SCAN run on TiZr3Ga2 [Fmm2, no. 42] (remark: doubtful: it includes the strain energy of another functional's geometry) finished: formation energy = -0.50 eV/atom